DFT results

Formula & Space group & Method & Mean atomic volume [Å³ per atom] \\
\hline
CoNi$_3$Ge$_4$ & Pm & DFT-r2SCAN & 13.2 \\
Zr6Co2Al & Immm & DFT-r2SCAN & 19.7 \\
C13H8Br2INO & P-1 & r2SCAN+rVV10 & 12.4 \\
Cs$_2$NaLi$_3$As$_2$ & Pm & r2SCAN+rVV10 & 28.1 \\